DFT results

Mn₂NiZn₉ (space group P-1) was studied in r2SCAN meta-GGA, where its mean Bader basin volume (Mn) equals 12.7 Å³, its mean Bader basin volume (Ni) equals 13.6 Å³ and its mean Bader basin volume (Zn) equals 13.8 Å³.
MnCo2PtN (space group P4/mmm) was studied in r2SCAN meta-GGA, where its mean Bader basin volume (Mn) equals 9.1 Å³, its mean Bader basin volume (Co) equals 9.7 Å³, its mean Bader basin volume (Pt) equals 20.0 Å³ and its mean Bader basin volume (N) equals 8.4 Å³.
Within r2SCAN meta-GGA, Ag₆(BO₄)(SO₄) (space group I4₁/amd) is found to have a mean Bader basin volume (Ag) of 16.8 Å³, a mean Bader basin volume (B) of 1.2 Å³, a mean Bader basin volume (S) of 3.4 Å³ and a mean Bader basin volume (O) of 12.0 Å³.
Within r2SCAN+rVV10, K₂HgBrCl₃ (space group R-3m) is found to have a mean Bader basin volume (K) of 21.2 Å³, a mean Bader basin volume (Hg) of 25.5 Å³, a mean Bader basin volume (Br) of 44.1 Å³ and a mean Bader basin volume (Cl) of 37.8 Å³.
LaMg₂Pd₂Ga₂ (space group R-3m) was studied in r2SCAN meta-GGA, where its mean Bader basin volume (La) equals 23.4 Å³, its mean Bader basin volume (Mg) equals 6.7 Å³, its mean Bader basin volume (Pd) equals 30.0 Å³ and its mean Bader basin volume (Ga) equals 22.2 Å³.
Within r2SCAN meta-GGA, Ca₂SnMoO₆ (space group P2₁/c) is found to have a mean Bader basin volume (Ca) of 11.5 Å³, a mean Bader basin volume (Sn) of 9.8 Å³, a mean Bader basin volume (Mo) of 10.5 Å³ and a mean Bader basin volume (O) of 13.1 Å³.
Within r2SCAN+rVV10, Cs₆Dy₂₁S₃₄Cl (space group C2/m) is found to have a mean Bader basin volume (Cs) of 39.6 Å³, a mean Bader basin volume (Dy) of 15.5 Å³, a mean Bader basin volume (S) of 32.0 Å³ and a mean Bader basin volume (Cl) of 37.8 Å³.
RbHgBeF₆ (space group C2) was studied in r2SCAN meta-GGA, where its mean Bader basin volume (Rb) equals 27.4 Å³, its mean Bader basin volume (Hg) equals 16.3 Å³, its mean Bader basin volume (Be) equals 1.3 Å³ and its mean Bader basin volume (F) equals 16.0 Å³.
Within r2SCAN meta-GGA, Pd3Au5 (space group Cmmm) is found to have a mean Bader basin volume (Pd) of 15.2 Å³ and a mean Bader basin volume (Au) of 17.2 Å³.
Within r2SCAN meta-GGA, Ti₄InC₂As (space group P-6m2) is found to have a mean Bader basin volume (Ti) of 9.6 Å³, a mean Bader basin volume (In) of 26.4 Å³, a mean Bader basin volume (C) of 13.8 Å³ and a mean Bader basin volume (As) of 20.9 Å³.
Au₈AlSn₂ (space group C2/m) was studied in r2SCAN meta-GGA, where its mean Bader basin volume (Au) equals 21.4 Å³, its mean Bader basin volume (Al) equals 6.1 Å³ and its mean Bader basin volume (Sn) equals 19.8 Å³.
Sc₂MnCuC (space group P4/mmm) was studied in r2SCAN meta-GGA, where its mean Bader basin volume (Sc) equals 11.2 Å³, its mean Bader basin volume (Mn) equals 15.7 Å³, its mean Bader basin volume (Cu) equals 25.5 Å³ and its mean Bader basin volume (C) equals 14.1 Å³.
Within r2SCAN meta-GGA, PdAg₆Au (space group P-6m2) is found to have a mean Bader basin volume (Pd) of 17.6 Å³, a mean Bader basin volume (Ag) of 16.5 Å³ and a mean Bader basin volume (Au) of 19.5 Å³.
K₆Be₄O(CO₃)₆ (space group R-3) was studied in r2SCAN meta-GGA, where its mean Bader basin volume (K) equals 20.4 Å³, its mean Bader basin volume (Be) equals 1.4 Å³, its mean Bader basin volume (C) equals 3.4 Å³ and its mean Bader basin volume (O) equals 16.8 Å³.
Li₂C₆H₄O₈S₂·2H₂O (space group P-1) was studied in r2SCAN+rVV10, where its mean Bader basin volume (Li) equals 3.1 Å³, its mean Bader basin volume (H) equals 2.9 Å³, its mean Bader basin volume (C) equals 10.3 Å³, its mean Bader basin volume (O) equals 16.0 Å³ and its mean Bader basin volume (S) equals 5.0 Å³.
NaGa(SO4)2 (space group C2/m) was studied in r2SCAN meta-GGA, where its mean Bader basin volume (Na) equals 9.0 Å³, its mean Bader basin volume (Ga) equals 6.7 Å³, its mean Bader basin volume (S) equals 3.5 Å³ and its mean Bader basin volume (O) equals 14.9 Å³.
Within r2SCAN meta-GGA, LaAuH (space group P4/nmm) is found to have a mean Bader basin volume (La) of 21.0 Å³, a mean Bader basin volume (Au) of 28.3 Å³ and a mean Bader basin volume (H) of 8.9 Å³.
La₅Pt₅Au₂ (space group C2/m) was studied in r2SCAN meta-GGA, where its mean Bader basin volume (La) equals 21.5 Å³, its mean Bader basin volume (Pt) equals 27.9 Å³ and its mean Bader basin volume (Au) equals 24.5 Å³.
YCo3ZnB (space group P6/mmm) was studied in r2SCAN meta-GGA, where its mean Bader basin volume (Y) equals 14.3 Å³, its mean Bader basin volume (Co) equals 13.2 Å³, its mean Bader basin volume (Zn) equals 14.1 Å³ and its mean Bader basin volume (B) equals 8.2 Å³.
Cs4PbF6 (space group R-3c) was studied in r2SCAN meta-GGA, where its mean Bader basin volume (Cs) equals 35.9 Å³, its mean Bader basin volume (Pb) equals 20.1 Å³ and its mean Bader basin volume (F) equals 17.7 Å³.
Within r2SCAN meta-GGA, Zr₁₃S₂₄ (space group P-1) is found to have a mean Bader basin volume (Zr) of 12.7 Å³ and a mean Bader basin volume (S) of 28.6 Å³.
LaNb3O9 (space group C2/m) was studied in r2SCAN meta-GGA, where its mean Bader basin volume (La) equals 17.0 Å³, its mean Bader basin volume (Nb) equals 9.1 Å³ and its mean Bader basin volume (O) equals 14.8 Å³.
Within r2SCAN+U+rVV10, Cr₃TeI₇ (space group P3m1) is found to have a mean Bader basin volume (Cr) of 12.0 Å³, a mean Bader basin volume (Te) of 37.8 Å³ and a mean Bader basin volume (I) of 40.8 Å³.
Within r2SCAN meta-GGA, ordered PdSn₀.₂₅Si₀.₇₅ (space group Pm) is found to have a mean Bader basin volume (Pd) of 17.5 Å³, a mean Bader basin volume (Sn) of 17.6 Å³ and a mean Bader basin volume (Si) of 13.5 Å³.
CsPuO₄ (space group P2₁/c) was studied in r2SCAN+U, where its mean Bader basin volume (Cs) equals 33.8 Å³, its mean Bader basin volume (Pu) equals 13.7 Å³ and its mean Bader basin volume (O) equals 15.8 Å³.
VFeNiRh (space group Pmmm) was studied in r2SCAN meta-GGA, where its mean Bader basin volume (V) equals 9.5 Å³, its mean Bader basin volume (Fe) equals 11.3 Å³, its mean Bader basin volume (Ni) equals 12.2 Å³ and its mean Bader basin volume (Rh) equals 16.4 Å³.
Within r2SCAN+U+rVV10, SrCoCl₄ (space group I4₁/a) is found to have a mean Bader basin volume (Sr) of 18.2 Å³, a mean Bader basin volume (Co) of 12.2 Å³ and a mean Bader basin volume (Cl) of 29.8 Å³.
Within r2SCAN+rVV10, 2H-niobium disulphide is found to have a mean Bader basin volume (Nb) of 12.6 Å³ and a mean Bader basin volume (S) of 23.0 Å³.
Within r2SCAN meta-GGA, Zr3Co2Ir (space group Cmmm) is found to have a mean Bader basin volume (Zr) of 13.9 Å³, a mean Bader basin volume (Co) of 18.1 Å³ and a mean Bader basin volume (Ir) of 24.6 Å³.
Within r2SCAN+rVV10, Tl₂MnSiSe₄ (space group I-42m) is found to have a mean Bader basin volume (Tl) of 27.1 Å³, a mean Bader basin volume (Mn) of 15.1 Å³, a mean Bader basin volume (Si) of 8.6 Å³ and a mean Bader basin volume (Se) of 32.4 Å³.
Mn₃Ga (space group Fm-3m) was studied in r2SCAN meta-GGA, where its mean Bader basin volume (Mn) equals 13.7 Å³ and its mean Bader basin volume (Ga) equals 17.3 Å³.
Sc₃PdSe (space group Cmcm) was studied in r2SCAN meta-GGA, where its mean Bader basin volume (Sc) equals 13.8 Å³, its mean Bader basin volume (Pd) equals 36.1 Å³ and its mean Bader basin volume (Se) equals 29.0 Å³.